r2SCAN ΔSCF predicts that an In atom (with a share of the trapped electrons; neighbours O at 2.11, 2.18, 2.49 and 2.52 Å; nearest metal Ga at 2.72 Å; 3.25 Å from the defect) at interstitial H (charge -1; as a hydroxyl; nearest metals Ga at 2.6 Å, Zn at 2.6 Å, Zn at 2.7 Å, In at 3.0 Å and Ga at 3.2 Å) in amorphous InGaZnO4 (a-InGaZnO4) (remark: not checked against measurements; a learned potential made the glass; it may ionize in a larger cell; metals trap two of the electrons, and in HSE06 such forms are almost never as stable as charge +1; includes a lasting rearrangement of the glass; without the cell's charged background, about 0.2 eV higher per unit of positive charge) has a core-level In 3d binding-energy shift (relative to its element's mean in the defect-free film) of -0.75 eV.